Relaxed structures from a DFT study of Co on Hf's site in HfSiO4 (I41/amd)

They can include metastable forms and reference structures, such as a clean host or a free molecule. Learned potentials proposed many of the starting structures, and made any amorphous part.

A periodic cell (CoHf29O120Si30, net moment 5 μB), relaxed in HSE06:
180
Lattice="9.8859 3.2953 8.9375 3.2953 -9.8859 -8.9375 -3.2953 9.8859 -8.9375" pbc="T T T"
O 0.003 1.225 -15.982
Si 0.001 0.015 -14.901
O 1.22 -3.277 -14.485
O 1.214 0.009 -13.822
Hf 3.299 0 -13.406
Si 0.001 3.298 -13.407
O 3.319 -2.087 -13.03
O 3.296 2.072 -12.987
O 0.001 2.085 -12.33
O 0 4.507 -12.326
Si 3.374 -3.31 -11.989
Hf 0.001 0.005 -11.918
Si 3.296 3.284 -11.912
O 2.086 -0.066 -11.498
O 4.506 -0.051 -11.496
O -2.086 6.596 -11.497
O 1.972 -3.433 -11.099
O 4.474 -3.288 -10.856
O 2.083 3.278 -10.837
O 4.507 3.277 -10.835
Si 3.3 -6.497 -10.405
Si 3.296 -0.101 -10.408
Hf -0.008 3.292 -10.431
Hf 6.59 3.29 -10.424
O 6.596 -1.213 -10.013
O 0 1.209 -10.019
O 6.589 1.21 -10.012
O -0.001 5.376 -10.014
O 3.298 -7.744 -9.356
O 3.296 1.143 -9.355
O 3.298 -5.294 -9.307
O 3.28 -1.314 -9.32
O 3.303 5.362 -9.349
Hf 3.294 -9.855 -8.942
Si 6.59 -0.003 -8.935
Hf 3.293 3.261 -8.942
Si 0 6.591 -8.945
Co 3.398 -3.302 -8.699
O 1.265 -3.293 -8.615
O 5.363 -3.296 -8.536
O 1.209 3.279 -8.532
O 5.378 3.286 -8.524
O 7.803 3.301 -8.524
O 5.385 -6.584 -7.856
O 1.208 0.002 -7.863
O 5.38 -0.009 -7.858
O 7.802 0.003 -7.858
O -1.213 6.594 -7.87
O 1.214 6.589 -7.872
Hf 3.296 -6.562 -7.459
Hf 3.292 -0.032 -7.46
Si -0.006 3.284 -7.457
Si 6.568 -3.294 -7.445
Si 6.591 3.295 -7.446
Hf 3.302 6.577 -7.45
O 3.302 -4.507 -6.989
O 3.302 -2.083 -6.989
O 3.297 2.067 -7.046
O 9.886 2.095 -7.037
O 3.292 4.493 -7.04
O 6.585 -4.505 -6.364
O 6.58 -2.084 -6.365
O -0.004 2.075 -6.376
O 6.594 2.082 -6.37
O -0.004 4.501 -6.391
O 6.589 4.509 -6.372
O 0 8.678 -6.384
Hf 6.589 -6.589 -5.958
Hf 0.004 -0.008 -5.965
Hf 6.586 -0.002 -5.956
Si 3.296 3.279 -5.965
Hf 0.006 6.59 -5.996
Hf 6.598 6.595 -5.963
Si 3.302 -3.295 -5.925
O 2.089 6.589 -5.558
O 4.513 -6.588 -5.539
O 2.081 -0.001 -5.544
O 4.51 0 -5.539
O 8.676 -0.007 -5.54
O 4.511 6.592 -5.547
O 8.674 6.592 -5.543
O 2.09 -3.295 -4.854
O 4.515 -3.295 -4.854
O 8.682 -3.277 -4.874
O 2.082 3.278 -4.888
O 4.506 3.29 -4.886
O 8.674 3.31 -4.887
O 2.088 9.891 -4.883
Hf 6.595 -3.299 -4.459
Si 3.294 0.002 -4.469
Si 9.893 0.022 -4.474
Hf 0.005 3.281 -4.474
Hf 6.59 3.3 -4.469
Si 3.297 6.591 -4.474
O -0.001 1.215 -4.053
O 0.041 5.37 -4.111
O 6.582 5.382 -4.055
O 6.58 7.808 -4.06
O 6.598 -5.385 -4.047
O 6.593 -1.214 -4.048
O 6.591 1.213 -4.05
O 9.89 -5.38 -3.393
O 3.293 -1.208 -3.389
O 9.926 -1.192 -3.385
O 3.29 1.215 -3.392
O 9.857 1.226 -3.394
O 3.282 5.379 -3.397
O 3.285 7.802 -3.397
Hf 3.297 -3.294 -2.968
Hf 9.897 -3.304 -2.974
Si 6.578 0 -2.977
Hf 3.292 3.299 -2.979
Si 6.574 6.596 -2.979
Hf 3.294 9.881 -2.977
O 5.384 -3.3 -2.554
O 7.81 -3.299 -2.563
O 11.976 -3.244 -2.558
O 1.211 3.345 -2.56
O 5.376 3.297 -2.566
O 7.801 3.299 -2.567
O 5.375 9.892 -2.568
O 1.208 0.01 -1.903
O 5.372 0 -1.898
O 7.788 -0.008 -1.892
O 5.362 6.596 -1.9
O 7.79 6.597 -1.905
Si 6.599 -3.307 -1.483
Hf 3.291 0.007 -1.492
Hf 9.826 0.005 -1.458
Si 6.589 3.296 -1.489
Hf 3.263 6.592 -1.478
Si 6.585 9.898 -1.489
O 9.891 -4.511 -1.079
O 3.295 -2.079 -1.076
O 9.86 -2.089 -1.081
O 3.293 2.088 -1.077
O 9.873 2.083 -1.079
O 3.3 4.511 -1.076
O 6.599 -2.091 -0.408
O 6.594 2.08 -0.415
O 6.587 4.509 -0.412
O 6.583 8.685 -0.411
O 6.585 11.114 -0.413
Si 9.885 -3.297 -0.002
Hf 6.588 -0.004 0.014
Si 3.297 3.3 0.001
Si 9.883 3.295 -0.002
Hf 6.576 6.596 -0.002
O 2.083 0.013 0.409
O 4.509 0.006 0.412
O 8.704 0 0.424
O 4.49 6.594 0.418
O 8.666 6.581 0.405
O 8.675 -3.301 1.078
O 11.097 -3.298 1.073
O 4.511 3.296 1.076
O 8.671 3.294 1.074
Si 3.294 0.009 1.486
Si 9.973 -0.001 1.454
Hf 6.59 3.298 1.49
Hf 6.587 9.897 1.485
O 6.591 -1.214 1.901
O 6.594 1.21 1.9
O 6.584 5.383 1.906
O 6.595 7.81 1.902
O 9.942 -1.209 2.544
O 9.94 1.207 2.546
O 3.298 1.216 2.566
Si 6.596 -0.002 2.978
Si 6.594 6.598 2.979
O 5.379 3.294 3.394
O 7.805 3.29 3.392
O 7.813 -0.003 4.046
O 7.808 6.591 4.057
Hf 9.892 0 4.461
Si 6.593 3.292 4.469
O 9.881 2.084 4.88
O 6.59 2.08 5.546
Si 9.883 3.297 5.958
O 8.672 3.306 7.035

A periodic cell (CoHf29O120Si30, charge -1, net moment 4 μB), relaxed in HSE06:
180
Lattice="9.8859 3.2953 8.9375 3.2953 -9.8859 -8.9375 -3.2953 9.8859 -8.9375" pbc="T T T"
O 0.005 1.228 -15.984
Si 0.002 0.018 -14.902
O 1.2 -3.292 -14.49
O 1.213 0.013 -13.823
Hf 3.297 -0.022 -13.404
Si -0.001 3.292 -13.402
O 3.295 -2.088 -13.037
O 3.295 2.067 -12.987
O -0.001 2.08 -12.325
O -0.001 4.503 -12.322
Si 3.295 -3.296 -11.927
Hf 0.003 -0.011 -11.917
Si 3.292 3.278 -11.914
O 2.085 -0.059 -11.494
O 4.504 -0.057 -11.494
O -2.086 6.597 -11.489
O 2.01 -3.295 -10.988
O 4.58 -3.295 -10.989
O 2.08 3.277 -10.836
O 4.504 3.277 -10.836
Si 3.296 -6.486 -10.404
Si 3.294 -0.106 -10.404
Hf -0.014 3.288 -10.426
Hf 6.59 3.295 -10.427
O 6.594 -1.207 -10.02
O -0.002 1.21 -10.012
O 6.587 1.215 -10.012
O -0.003 5.376 -10.007
O 3.296 -7.738 -9.357
O 3.293 1.147 -9.357
O 3.295 -5.291 -9.298
O 3.294 -1.3 -9.298
O 3.299 5.357 -9.349
Hf 3.301 -9.851 -8.941
Si 6.587 -0.001 -8.94
Hf 3.289 3.259 -8.941
Si 0 6.59 -8.932
Co 3.295 -3.296 -8.702
O 1.264 -3.295 -8.549
O 5.326 -3.297 -8.549
O 1.203 3.281 -8.528
O 5.377 3.286 -8.524
O 7.804 3.304 -8.524
O 5.384 -6.591 -7.857
O 1.206 -0.001 -7.857
O 5.38 -0.001 -7.859
O 7.8 0.001 -7.865
O -1.217 6.594 -7.863
O 1.216 6.586 -7.863
Hf 3.296 -6.557 -7.458
Si 6.53 -3.299 -7.46
Hf 3.293 -0.035 -7.458
Si -0.014 3.288 -7.454
Si 6.59 3.295 -7.448
Hf 3.298 6.579 -7.447
O 3.295 -4.512 -6.975
O 3.294 -2.08 -6.975
O 3.29 2.066 -7.046
O 9.888 2.1 -7.039
O 3.292 4.49 -7.039
O 6.555 -4.508 -6.369
O 6.555 -2.089 -6.371
O -0.01 2.08 -6.375
O 6.594 2.082 -6.374
O -0.006 4.504 -6.387
O 6.586 4.508 -6.374
O 0.005 8.676 -6.387
Hf 6.587 -6.593 -5.957
Hf 0.003 0.001 -5.957
Hf 6.587 -0.007 -5.96
Si 3.293 3.277 -5.964
Hf 0 6.59 -5.954
Hf 6.594 6.596 -5.96
Si 3.295 -3.296 -5.918
O 8.667 0.002 -5.562
O 2.094 6.586 -5.552
O 4.514 6.588 -5.562
O 4.51 -6.594 -5.536
O 2.08 0.003 -5.536
O 4.509 0.001 -5.537
O 8.671 6.589 -5.537
O 8.665 -3.307 -4.89
O 2.081 3.281 -4.886
O 4.509 3.275 -4.892
O 8.672 3.315 -4.892
O 2.088 9.889 -4.885
O 2.083 -3.295 -4.845
O 4.507 -3.296 -4.845
Hf 6.59 -3.301 -4.466
Si 3.296 0.002 -4.465
Si 9.873 0.001 -4.474
Hf -0.003 3.317 -4.467
Hf 6.59 3.295 -4.47
Si 3.308 6.589 -4.474
O 6.603 -1.217 -4.052
O 6.602 1.209 -4.054
O -0.001 5.382 -4.099
O 6.579 5.381 -4.054
O 6.578 7.807 -4.052
O 6.591 -5.39 -4.048
O -0.001 1.228 -4.049
O 9.886 -5.378 -3.391
O 3.296 -1.209 -3.385
O 9.843 -1.224 -3.419
O 3.296 1.215 -3.388
O 9.842 1.225 -3.418
O 3.338 5.365 -3.418
O 3.338 7.814 -3.419
Hf 3.295 -3.296 -2.96
Hf 9.889 -3.285 -2.979
Si 0.003 0.016 -2.976
Si 6.611 -0.003 -2.974
Hf 3.291 3.305 -2.979
Si 6.569 6.593 -2.974
Hf 3.291 9.875 -2.979
O 5.381 -3.303 -2.552
O 7.805 -3.311 -2.565
O 11.972 -3.239 -2.556
O 5.379 3.288 -2.569
O 7.802 3.302 -2.569
O 1.21 3.353 -2.556
O 5.376 9.901 -2.565
O 1.215 0.018 -1.898
O 5.39 -0.004 -1.905
O 7.816 -0.004 -1.891
O 5.365 6.594 -1.891
O 7.791 6.594 -1.905
Si 6.597 -3.312 -1.483
Hf 3.309 0.006 -1.489
Hf 9.955 -0.001 -1.493
Si 6.59 3.295 -1.492
Hf 3.226 6.591 -1.493
Si 6.583 9.901 -1.483
O 9.889 -4.512 -1.075
O 3.297 -2.082 -1.07
O 9.881 -2.09 -1.083
O 3.297 2.084 -1.075
O 9.878 2.086 -1.081
O 3.303 4.504 -1.081
O 6.6 -2.097 -0.409
O 6.595 2.083 -0.415
O 6.585 4.507 -0.415
O 6.58 8.686 -0.409
O 6.586 11.119 -0.412
Si 9.889 -3.295 -0.003
Hf 6.627 -0.006 -0.004
Si 3.297 3.299 0
Si 9.884 3.291 0
Hf 6.554 6.595 -0.004
O 2.092 0.013 0.409
O 4.522 0.004 0.408
O 8.707 0 0.429
O 4.473 6.589 0.429
O 8.658 6.586 0.408
O 8.676 -3.297 1.072
O 11.096 -3.295 1.079
O 4.51 3.297 1.076
O 8.671 3.292 1.076
Si 3.308 0.007 1.483
Si 9.946 0.002 1.477
Hf 6.59 3.295 1.487
Hf 6.587 9.896 1.491
O 6.599 -1.214 1.901
O 6.597 1.213 1.9
O 6.584 5.377 1.9
O 6.582 7.804 1.901
O 9.92 -1.207 2.567
O 3.304 1.215 2.563
O 9.921 1.212 2.568
Si 6.597 0 2.976
Si 6.584 6.59 2.976
O 5.377 3.295 3.395
O 7.803 3.294 3.395
O 7.811 0.011 4.048
O 7.797 6.586 4.053
Hf 9.885 0.005 4.471
Si 6.59 3.295 4.47
O 9.885 2.094 4.89
O 6.589 2.082 5.546
O 8.676 3.313 7.039

A periodic cell (CoHf29O120Si30, charge -2, net moment 3 μB), relaxed in HSE06:
180
Lattice="9.8859 3.2953 8.9375 3.2953 -9.8859 -8.9375 -3.2953 9.8859 -8.9375" pbc="T T T"
O 0.003 1.229 -15.981
Si 0.001 0.024 -14.901
O 1.205 -3.293 -14.486
O 1.215 0.012 -13.824
Hf 3.297 -0.013 -13.399
Si -0.003 3.29 -13.406
O 3.295 -2.089 -13.031
O 3.301 2.077 -12.986
O 0 2.079 -12.324
O -0.005 4.496 -12.319
Si 3.295 -3.303 -11.935
Hf 0.008 -0.007 -11.916
Si 3.295 3.291 -11.914
O 2.088 -0.025 -11.505
O 4.505 -0.025 -11.505
O -2.084 6.594 -11.489
O 2.023 -3.308 -10.971
O 4.567 -3.309 -10.972
O 2.079 3.301 -10.844
O 4.511 3.302 -10.843
Si 3.294 -6.587 -10.424
Si 3.296 -0.043 -10.405
Hf -0.008 3.293 -10.431
Hf 6.591 3.295 -10.427
O 6.605 -1.198 -10.023
O 0.001 1.217 -10.01
O 6.586 1.219 -10.011
O -0.004 5.376 -10.009
O 3.294 -7.832 -9.383
O 3.296 1.228 -9.39
O 3.296 -5.42 -9.328
O 3.295 -1.206 -9.301
O 3.298 5.369 -9.346
Co 3.295 -3.388 -9.033
Hf 3.299 -9.87 -8.931
Si 6.59 0.003 -8.937
Hf 3.292 3.268 -8.934
Si -0.001 6.592 -8.939
O 1.201 -3.281 -8.56
O 5.389 -3.279 -8.56
O 1.205 3.291 -8.528
O 5.381 3.296 -8.523
O 7.803 3.296 -8.522
O 5.389 -6.601 -7.852
O 7.809 0.001 -7.867
O -1.215 6.596 -7.865
O 1.214 6.589 -7.866
O 1.197 0.016 -7.849
O 5.393 0.017 -7.85
Hf 3.295 -6.517 -7.467
Si 6.555 -3.292 -7.462
Hf 3.296 -0.067 -7.466
Si -0.01 3.29 -7.455
Si 6.592 3.297 -7.446
Hf 3.297 6.582 -7.445
O 3.294 2.076 -7.054
O 9.887 2.094 -7.028
O 3.296 4.501 -7.029
O 3.294 -4.536 -6.95
O 3.296 -1.956 -6.808
O 6.574 -4.505 -6.37
O 6.573 -2.085 -6.363
O -0.017 2.084 -6.373
O 6.605 2.087 -6.368
O -0.004 4.508 -6.39
O 6.582 4.51 -6.371
O 0.004 8.675 -6.384
Hf 6.581 -6.586 -5.957
Si 3.295 -3.288 -5.952
Hf 0.014 -0.002 -5.955
Hf 6.58 -0.002 -5.956
Si 3.297 3.274 -5.967
Hf 0 6.59 -5.957
Hf 6.596 6.599 -5.959
O 8.67 0.002 -5.555
O 4.51 6.591 -5.556
O 4.516 -6.606 -5.526
O 2.064 0.068 -5.511
O 4.531 0.069 -5.51
O 2.09 6.587 -5.549
O 8.661 6.574 -5.526
O 8.667 -3.305 -4.888
O 2.083 3.282 -4.89
O 4.51 3.275 -4.888
O 8.674 3.317 -4.887
O 2.085 9.886 -4.884
O 2.084 -3.322 -4.844
O 4.506 -3.322 -4.843
Hf 6.576 -3.297 -4.472
Si 3.298 0.017 -4.469
Si 9.877 0.002 -4.468
Hf -0.002 3.3 -4.472
Hf 6.592 3.295 -4.468
Si 3.303 6.588 -4.468
O 6.594 -5.382 -4.053
O 0 5.373 -4.098
O 6.572 5.377 -4.05
O 6.601 -1.213 -4.048
O -0.018 1.214 -4.047
O 6.62 1.216 -4.044
O 6.574 7.803 -4.049
O 9.889 -5.378 -3.394
O 3.3 -1.205 -3.398
O 9.853 -1.224 -3.414
O 3.297 1.216 -3.37
O 9.857 1.226 -3.412
O 3.327 5.362 -3.415
O 3.323 7.812 -3.412
Hf 3.295 -3.297 -2.988
Hf 9.886 -3.286 -2.983
Si -0.001 -0.001 -2.977
Si 6.614 0 -2.971
Hf 3.291 3.301 -2.979
Si 6.567 6.59 -2.972
Hf 3.292 9.876 -2.979
O 5.378 -3.299 -2.552
O 7.803 -3.308 -2.564
O 11.969 -3.292 -2.576
O 1.209 3.295 -2.577
O 5.38 3.286 -2.566
O 7.803 3.307 -2.566
O 5.378 9.897 -2.564
O 1.216 -0.008 -1.906
O 5.389 -0.001 -1.906
O 7.817 -0.004 -1.887
O 5.364 6.591 -1.889
O 7.792 6.59 -1.907
Si 6.595 -3.305 -1.484
Hf 3.303 0.002 -1.494
Hf 9.949 0.003 -1.465
Si 6.591 3.295 -1.49
Hf 3.231 6.594 -1.465
Si 6.586 9.893 -1.485
O 9.89 -4.513 -1.074
O 3.299 -2.08 -1.075
O 9.876 -2.094 -1.085
O 3.296 2.079 -1.067
O 9.871 2.096 -1.084
O 3.304 4.497 -1.083
O 6.594 -2.09 -0.41
O 6.592 2.083 -0.414
O 6.588 4.506 -0.414
O 6.587 8.678 -0.411
O 6.588 11.103 -0.407
Si 9.887 -3.297 -0.002
Hf 6.613 -0.004 -0.002
Si 3.296 3.297 0.002
Si 9.884 3.297 0.002
Hf 6.566 6.593 -0.003
O 2.09 0.002 0.412
O 4.516 0.003 0.41
O 8.661 0.001 0.445
O 4.519 6.592 0.445
O 8.663 6.587 0.407
O 8.67 -3.295 1.071
O 11.088 -3.307 1.083
O 4.513 3.3 1.075
O 8.666 3.293 1.073
Si 3.305 0.005 1.486
Si 9.921 0.004 1.475
Hf 6.591 3.295 1.491
Hf 6.587 9.893 1.495
O 6.586 -1.216 1.906
O 6.584 1.214 1.906
O 6.595 5.376 1.904
O 6.593 7.806 1.905
O 9.9 -1.208 2.568
O 3.306 1.214 2.566
O 9.904 1.211 2.573
Si 6.594 -0.001 2.978
Si 6.585 6.591 2.977
O 5.377 3.298 3.394
O 7.803 3.291 3.394
O 7.807 0.007 4.05
O 7.798 6.591 4.05
Hf 9.899 0 4.465
Si 6.591 3.295 4.469
O 9.888 2.082 4.885
O 6.586 2.081 5.544
O 8.67 3.282 7.033

A periodic cell (CoHf29O120Si30, net moment 5 μB), relaxed in DD-r2SCAN (26.9% exact exchange):
180
Lattice="9.8282 3.2761 8.9057 3.2761 -9.8282 -8.9057 -3.2761 9.8282 -8.9057" pbc="T T T"
O 0.003 1.221 -15.919
Si 0.002 0.016 -14.847
O 1.214 -3.261 -14.425
O 1.209 0.008 -13.775
Hf 3.28 0.001 -13.356
Si 0.001 3.278 -13.357
O 3.308 -2.072 -12.979
O 3.277 2.057 -12.934
O 0.001 2.07 -12.288
O 0.001 4.481 -12.284
Si 3.378 -3.288 -11.948
Hf 0.001 0.003 -11.874
Si 3.276 3.263 -11.868
O 2.072 -0.071 -11.451
O -2.072 6.558 -11.45
O 4.481 -0.054 -11.448
O 1.968 -3.398 -11.062
O 4.455 -3.269 -10.812
O 2.069 3.257 -10.8
O 4.482 3.256 -10.798
Si 3.281 -6.451 -10.365
Si 3.277 -0.109 -10.368
Hf -0.008 3.272 -10.392
Hf 6.551 3.271 -10.386
O 6.559 -1.207 -9.972
O 0 1.202 -9.978
O 6.55 1.205 -9.97
O -0.002 5.342 -9.972
O 3.279 -7.694 -9.324
O 3.278 -5.248 -9.28
O 3.259 -1.322 -9.294
O 3.276 1.131 -9.323
O 3.283 5.326 -9.318
Hf 3.274 -9.795 -8.909
Si 6.551 -0.003 -8.902
Hf 3.274 3.238 -8.909
Si -0.001 6.552 -8.911
Co 3.376 -3.283 -8.659
O 1.265 -3.275 -8.584
O 5.329 -3.277 -8.495
O 1.203 3.258 -8.495
O 5.345 3.267 -8.488
O 7.759 3.283 -8.489
O 5.351 -6.544 -7.831
O 1.202 0 -7.839
O 5.345 -0.011 -7.833
O 7.757 0.003 -7.832
O -1.208 6.555 -7.844
O 1.208 6.55 -7.846
Hf 3.277 -6.522 -7.43
Si 6.529 -3.275 -7.417
Hf 3.272 -0.034 -7.43
Si -0.006 3.264 -7.429
Si 6.552 3.276 -7.418
Hf 3.283 6.537 -7.421
O 3.282 -4.481 -6.959
O 3.281 -2.072 -6.96
O 3.277 2.051 -7.015
O 9.828 2.082 -7.006
O 3.272 4.466 -7.009
O -0.005 2.061 -6.355
O 6.555 2.068 -6.35
O -0.004 4.476 -6.37
O 6.551 4.484 -6.352
O -0.001 8.625 -6.364
O 6.547 -4.481 -6.342
O 6.542 -2.07 -6.343
Hf 0.005 6.551 -5.974
Hf 6.551 -6.55 -5.934
Si 3.283 -3.276 -5.901
Hf 0.004 -0.009 -5.943
Hf 6.547 -0.002 -5.934
Si 3.276 3.258 -5.942
Hf 6.56 6.557 -5.94
O 4.488 -6.55 -5.514
O 2.067 0 -5.519
O 4.484 0 -5.513
O 8.622 -0.005 -5.517
O 2.075 6.549 -5.533
O 4.488 6.552 -5.523
O 8.622 6.553 -5.517
O 8.629 -3.261 -4.86
O 2.068 3.257 -4.873
O 4.482 3.269 -4.871
O 8.622 3.289 -4.872
O 2.074 9.834 -4.868
O 2.076 -3.276 -4.838
O 4.491 -3.276 -4.838
Si 3.273 0.002 -4.451
Si 9.832 0.015 -4.455
Hf 0.005 3.263 -4.455
Hf 6.551 3.281 -4.451
Si 3.28 6.552 -4.457
Hf 6.557 -3.28 -4.441
O 0.041 5.338 -4.089
O 6.558 -5.353 -4.026
O 6.554 -1.209 -4.027
O -0.002 1.211 -4.032
O 6.551 1.208 -4.03
O 6.544 5.349 -4.034
O 6.542 7.764 -4.04
O 9.832 -5.346 -3.384
O 3.273 -1.203 -3.379
O 9.86 -1.189 -3.374
O 3.27 1.21 -3.381
O 9.801 1.216 -3.383
O 3.264 5.346 -3.388
O 3.267 7.759 -3.389
Hf 3.277 -3.275 -2.955
Hf 9.838 -3.281 -2.963
Si 6.536 0 -2.965
Hf 3.272 3.28 -2.967
Si 6.536 6.558 -2.967
Hf 3.275 9.823 -2.964
O 5.343 3.277 -2.551
O 7.757 3.278 -2.552
O 5.342 9.835 -2.554
O 5.35 -3.282 -2.538
O 7.765 -3.281 -2.548
O 11.904 -3.218 -2.542
O 1.205 3.329 -2.544
O 1.202 0.011 -1.898
O 5.336 -0.001 -1.893
O 7.739 -0.007 -1.885
O 5.329 6.558 -1.896
O 7.747 6.559 -1.901
Si 6.56 -3.289 -1.475
Hf 3.27 0.007 -1.484
Hf 9.759 0.003 -1.453
Si 6.55 3.277 -1.483
Hf 3.243 6.553 -1.469
Si 6.546 9.842 -1.481
O 9.833 -4.485 -1.07
O 3.275 -2.065 -1.066
O 9.804 -2.074 -1.07
O 3.273 2.074 -1.067
O 9.814 2.068 -1.069
O 3.282 4.486 -1.067
O 6.561 -2.078 -0.409
O 6.555 2.066 -0.416
O 6.549 4.484 -0.413
O 6.544 8.633 -0.412
O 6.547 11.052 -0.414
Si 9.828 -3.279 0
Hf 6.549 -0.005 0.017
Si 3.277 3.281 0.002
Si 9.826 3.275 -0.001
Hf 6.537 6.558 -0.001
O 2.068 0.014 0.413
O 4.484 0.005 0.417
O 8.654 -0.001 0.427
O 8.614 6.542 0.409
O 4.466 6.555 0.424
O 8.623 -3.282 1.071
O 11.035 -3.278 1.066
O 4.486 3.276 1.07
O 8.619 3.274 1.068
Si 9.921 -0.001 1.448
Si 3.274 0.009 1.483
Hf 6.551 3.279 1.486
Hf 6.547 9.841 1.482
O 6.553 -1.21 1.9
O 6.556 1.204 1.898
O 6.547 5.349 1.905
O 6.556 7.766 1.901
O 9.888 -1.204 2.53
O 9.886 1.201 2.532
O 3.278 1.211 2.555
Si 6.558 -0.002 2.969
Si 6.555 6.559 2.97
O 5.346 3.274 3.388
O 7.761 3.27 3.385
O 7.77 -0.003 4.028
O 7.763 6.553 4.04
Hf 9.835 0.001 4.446
Si 6.554 3.273 4.454
O 9.823 2.071 4.868
O 6.552 2.067 5.524
Si 9.824 3.279 5.938
O 8.619 3.288 7.008

A periodic cell (CoHf29O120Si30, charge -1, net moment 4 μB), relaxed in DD-r2SCAN (26.9% exact exchange):
180
Lattice="9.8282 3.2761 8.9057 3.2761 -9.8282 -8.9057 -3.2761 9.8282 -8.9057" pbc="T T T"
O 0.005 1.225 -15.922
Si 0.002 0.019 -14.847
O 1.195 -3.271 -14.432
O 1.208 0.015 -13.776
Hf 3.278 -0.022 -13.355
Si -0.001 3.273 -13.353
O 3.276 -2.074 -12.984
O 3.276 2.052 -12.935
O -0.001 2.066 -12.284
O -0.001 4.479 -12.281
Si 3.276 -3.276 -11.883
Hf 0.003 -0.01 -11.873
Si 3.272 3.258 -11.869
O 2.071 -0.061 -11.447
O 4.48 -0.059 -11.447
O -2.072 6.56 -11.443
O 1.999 -3.276 -10.948
O 4.552 -3.276 -10.948
O 2.066 3.256 -10.8
O 4.479 3.256 -10.8
Si 3.276 -6.44 -10.365
Si 3.275 -0.112 -10.365
Hf -0.015 3.27 -10.387
Hf 6.552 3.276 -10.388
O 6.557 -1.201 -9.979
O -0.002 1.205 -9.971
O 6.548 1.21 -9.971
O -0.003 5.343 -9.966
O 3.277 -7.688 -9.325
O 3.276 -5.246 -9.272
O 3.275 -1.306 -9.272
O 3.274 1.135 -9.325
O 3.28 5.322 -9.319
Hf 3.281 -9.789 -8.908
Si 6.549 -0.001 -8.907
Hf 3.27 3.236 -8.908
Si -0.001 6.552 -8.899
Co 3.275 -3.276 -8.675
O 1.26 -3.275 -8.513
O 5.291 -3.278 -8.514
O 1.197 3.261 -8.493
O 5.343 3.266 -8.488
O 7.76 3.286 -8.488
O 5.35 -6.55 -7.832
O 1.201 -0.002 -7.832
O 5.347 -0.002 -7.833
O 7.756 0.002 -7.84
O 1.21 6.548 -7.838
O -1.211 6.556 -7.838
Hf 3.277 -6.515 -7.429
Si 6.489 -3.279 -7.433
Hf 3.274 -0.038 -7.429
Si -0.014 3.269 -7.426
Si 6.552 3.276 -7.42
Hf 3.279 6.54 -7.419
O 3.27 2.051 -7.016
O 9.831 2.088 -7.009
O 3.272 4.464 -7.009
O 3.276 -4.485 -6.948
O 3.275 -2.068 -6.948
O 6.516 -2.075 -6.351
O -0.01 2.066 -6.355
O 6.556 2.068 -6.353
O -0.006 4.48 -6.367
O 6.548 4.484 -6.353
O 0.005 8.624 -6.367
O 6.516 -4.484 -6.35
Hf 6.548 -6.554 -5.934
Si 3.276 -3.276 -5.898
Hf 0.003 0.001 -5.934
Hf 6.548 -0.006 -5.937
Si 3.273 3.256 -5.942
Hf -0.001 6.552 -5.931
Hf 6.555 6.558 -5.937
O 4.485 -6.555 -5.511
O 2.066 0.003 -5.511
O 4.484 0.001 -5.512
O 8.615 0.002 -5.537
O 2.08 6.547 -5.527
O 4.489 6.549 -5.537
O 8.619 6.551 -5.512
O 8.612 -3.287 -4.875
O 2.067 3.261 -4.871
O 4.484 3.255 -4.877
O 8.619 3.297 -4.877
O 2.074 9.832 -4.87
O 2.07 -3.275 -4.831
O 4.481 -3.277 -4.831
Si 9.815 0.001 -4.457
Hf 6.552 3.276 -4.452
Si 3.288 6.55 -4.457
Hf 6.551 -3.282 -4.449
Si 3.276 0.003 -4.447
Hf -0.003 3.298 -4.449
O -0.001 5.35 -4.079
O 6.552 -5.357 -4.028
O 6.565 -1.212 -4.032
O -0.001 1.223 -4.029
O 6.564 1.203 -4.034
O 6.539 5.348 -4.034
O 6.539 7.764 -4.032
O 9.828 -5.345 -3.381
O 3.276 -1.203 -3.375
O 9.785 -1.218 -3.409
O 3.276 1.21 -3.378
O 9.785 1.22 -3.408
O 3.318 5.332 -3.408
O 3.318 7.77 -3.409
Hf 9.831 -3.266 -2.967
Si 0.003 0.018 -2.964
Si 6.573 -0.003 -2.962
Hf 3.272 3.286 -2.967
Si 6.53 6.555 -2.962
Hf 3.272 9.818 -2.967
Hf 3.276 -3.276 -2.949
O 7.761 -3.293 -2.55
O 5.346 3.269 -2.554
O 7.758 3.283 -2.554
O 5.343 9.845 -2.55
O 5.347 -3.284 -2.537
O 11.9 -3.217 -2.541
O 1.204 3.337 -2.541
O 1.209 0.02 -1.894
O 5.357 -0.004 -1.901
O 7.772 -0.004 -1.886
O 5.331 6.556 -1.886
O 7.746 6.556 -1.901
Si 6.559 -3.294 -1.476
Hf 3.29 0.006 -1.482
Hf 9.894 -0.001 -1.485
Si 6.552 3.276 -1.485
Hf 3.209 6.552 -1.485
Si 6.545 9.846 -1.476
O 9.831 -4.487 -1.065
O 3.278 -2.067 -1.06
O 9.822 -2.075 -1.073
O 3.277 2.071 -1.065
O 9.819 2.072 -1.072
O 3.285 4.48 -1.072
O 6.562 -2.084 -0.41
O 6.557 2.069 -0.416
O 6.547 4.483 -0.416
O 6.542 8.636 -0.41
O 6.548 11.058 -0.413
Si 9.83 -3.275 -0.001
Hf 6.588 -0.006 -0.002
Si 3.277 3.28 0.001
Si 9.826 3.272 0.001
Hf 6.515 6.558 -0.002
O 2.078 0.014 0.413
O 4.498 0.004 0.412
O 8.655 0.001 0.433
O 8.605 6.548 0.412
O 4.448 6.551 0.433
O 8.623 -3.278 1.066
O 11.033 -3.274 1.072
O 4.485 3.278 1.07
O 8.619 3.274 1.07
Si 3.289 0.007 1.479
Si 9.89 0.003 1.473
Hf 6.552 3.276 1.484
Hf 6.548 9.841 1.487
O 6.56 -1.209 1.9
O 6.558 1.207 1.898
O 6.545 5.345 1.899
O 6.543 7.761 1.9
O 9.863 -1.202 2.555
O 3.285 1.21 2.551
O 9.863 1.207 2.556
Si 6.558 0 2.966
Si 6.545 6.552 2.966
O 5.344 3.276 3.388
O 7.759 3.276 3.388
O 7.767 0.011 4.031
O 7.753 6.548 4.036
Hf 9.828 0.005 4.457
Si 6.552 3.276 4.456
O 9.827 2.081 4.878
O 6.551 2.069 5.524
O 8.624 3.296 7.012
